Calculated properties

At the DFT (r2SCAN) level, a Na2LaNdTe4(010) slab (#8) shows a surface formation energy of 0.60 J/m2.
At the r2SCAN's harmonic phonons level, RbLiO2 (#12) shows a zero-point correction to E_g from r2SCAN phonons, excluding lattice expansion of -893 meV and a vibrational correction to E_g at 300 K and fixed lattice constants from r2SCAN lattice dynamics of -1127 meV.
In experiments on Sb2O3 (Pccn), the optical gap is 3.3 eV (orthorhombic). According to G₀W₀@r2SCAN, Sb2O3 (Pccn) (start: r²SCAN) has a minimum direct G0W0 band gap (r2SCAN starting point) of 3.83 eV and a direct QP gap minus fundamental QP gap (G_0W_0 from r2SCAN) of 0.00 eV.
At the DFT (LDA) level, hydrogen at an interstitial site in Co3NiSi8 (#221) shows an interstitial hydrogen binding energy of -0.68 eV, a change in cell volume induced by one extra hydrogen atom of 2.5 Å3 and a Δμ_tot of the cell upon incorporation of a single H atom of 0.00 μB.
According to DFT (r2SCAN), Cu2AuBe2 (#139) has a ΔE_f of -0.08 eV/atom.
At the DFT (r2SCAN) level, BaSc12Al6N9 (P-31m) shows a ΔE_f of -1.44 eV/atom.
According to r2SCAN+U, a Cu2Mn2Mo3O12(001) slab (#19) (on: cation) has an energy of adsorption of CO at a metal or metalloid ion site of -1.26 eV, an energy of adsorption of H2O at a metal or metalloid ion site of -0.66 eV and a relative energy of adsorption ΔE_ad(CO) − ΔE_ad(H2O) at a surface metal or metalloid ion of -0.60 eV.
At the DFT (r2SCAN) level, Sc4C2SCl (#166) shows a magnetic moment of 0.00 μ_B/atom.
According to DFT (r2SCAN), Ca2PbZrO6 (#2) has a magnetic moment of 0.00 μ_B/atom.
According to DFT (r2SCAN), a K2Sc6S9(0001) slab (#162) has a surface formation energy of 0.36 J/m2.
At the DFT (r2SCAN) level, Li2CaMg4Al2N6 (#2) shows an average volume per atom of 11.3 Å^3/atom.
According to DFT (r2SCAN), Mg3SnMo6O16 (#166) has a magnetic moment of 0.00 μ_B/atom.
At the r2SCAN+rVV10 level, CsHf4ON5 (R-3m) shows a mass density of 8.62 g/cm^3, a decomposition energy ΔE_d (compound minus competing phases) of 7 meV per atom and a crystal binding energy relative to isolated atoms of 6.96 eV/atom.
At the hybrid DFT (HSE06) level, Ca4SnAs4 (#19) shows a theoretical energy gap of 1.31 eV.
According to r2SCAN+U, Cu2Ti6O13 (C2/m) has a ΔE_f of -2.87 eV/atom.
At the the study of a defect (r2SCAN, against HSE06's band edges, with one trapped carrier's self-interaction removed) level, an antimony-on-tellurium substitution in Zn2Al2Te5 (#4) shows an E_f(defect) at E_F = (E_V + E_C)/2 for the most favorable chemical potentials of 0.69 eV.
Measurements on GeO2 (P42/mnm) find an optical gap of 5.35 eV (rutile, direct-allowed transition). According to DD-r2SCANH with spin-orbit coupling, argutite (GeO2) has a theoretical energy gap of 4.97 eV.
According to DFT (r2SCAN), MnCo2Ir7 (Pm) has a compression modulus of 298 GPa.
According to DFT (r2SCAN), Sc10Zr5Ru10Ag9Si (#79) has a mass density of 7.92 g/cm^3, a decomposition energy ΔE_d (compound minus competing phases) of 50 meV per atom, a crystal binding energy relative to isolated atoms of 5.16 eV/atom and a density of states at the Fermi level of 0.30 per eV per atom.
According to r2SCAN+rVV10, an AgReTe4(100) slab (#14) has a surface formation energy of 0.65 J/m2.
At the DFT (r2SCAN) level, Ge6SiO8 (#216) shows a theoretical energy gap of 2.80 eV.
At the r2SCAN+rVV10 level, W23Sn3Bi3 (#129) shows a magnetic moment of 0.00 μ_B/atom.
At the r2SCAN+rVV10, against HSE06's band edges level, As on Se's site in B2SeS (R3m) shows an acceptor ionisation energy (E_A − E_V) of 0.21 eV and a depth ΔE of the deepest defect level from the closer of E_c and E_v of 0.21 eV.
At the r2SCAN+rVV10 level, AsS7 (#1) shows a compression modulus of 11 GPa.
According to DFT (r2SCAN), the (10-11) surface of K8HfNb7O24 (R3m) has a surface formation energy of 0.76 J/m2.
According to DD-r2SCANH with spin-orbit coupling, Ag2CuPSe4 (#82) has a theoretical energy gap of 1.15 eV.
At the hybrid DFT (HSE06) level, InTaN2 (#194) shows a theoretical energy gap of 0.33 eV.
According to DFT (r2SCAN), an Ir5Si4(210) slab (#10) has a vacuum work function of 5.08 eV.
At the hybrid DFT (HSE06) level, Ba3NiC6 (#176) shows a theoretical direct gap E_g^dir of 1.27 eV.
According to DFT (r2SCAN), CuOsO4 (#13) has a compression modulus of 145 GPa.
According to DFT (r2SCAN), CsCdAl2P3 (#40) has a compression modulus of 61 GPa.
At the DFT (r2SCAN) level, a LiTi2N3(103) slab (#70) shows a surface formation energy of 1.16 J/m2.